DFT results

With rev-vdW-DF2, we obtain for Cu(111) with adsorbed N₂O an intra-adsorbate N–N bond length of 1.14 Å and a N-O bond length of the adsorbed species of 1.19 Å.